First-principles data

NH2/H-terminated GaN(10-10) (NH2 on every top Ga, H on every top N) with 4.1 NH2 nm⁻² exchanged for F, 0.99 nm² cell by r²SCAN+rVV10 => mean net atomic charge (Bader) before modification, surface Ga that gains 1 added F neighbours 1.69 e, q_Ga from Bader analysis, averaged over surface Ga with 1 bonded added F, after modification 1.79 e, ⟨d(Ga–N)⟩ of the intact back bonds before modification for surface Ga bonded to 1 of the added F atoms 1.954 Å, mean Ga–N back-bond length after modification, intact back bonds of surface Ga bonded to 1 added F 1.933 Å